| Crystal | System | Functional | Remark | log10 of the rate constant from the adsorbed state in s⁻¹ at 250 °C |
|---|---|---|---|---|
| bare Ru(0001) | reaction HfCp(OMe)3 → Hf(C5H5)(OMe)2* + OMe* (HfCp(OMe)3 = (cyclopentadienyl)trimethoxohafnium) at a full inhibitor layer of butanethiol (bound by BuSH → C4H9S* + ½ H2; 5.7 per nm²), less one molecule per cell,, 1.57 nm² cell, gas at 10 Pa | transition-state theory on optB88-vdW//r2SCAN+rVV10 | not checked against measurements; from a constrained structure, not a true saddle; with estimated vibrations | -26.1 |
| a-SiO$_{2}$ with a surface OH coverage of 4.1 per nm² | reaction O-H* + RuO4 → O-RuO3(OH)* at a full inhibitor layer of (dimethylamino)trimethylsilane (bound by SiMe3(NMe2) + H* → SiC3H9* + C2H7N; 2.8 per nm²), 1.45 nm² supercell, gas pressure 10 Pa | transition-state theory on rev-vdW-DF2//r2SCAN+rVV10 | not checked against measurements; one patch of a glass that a learned potential made; the slab has a lower form; with estimated vibrations | -5.3 |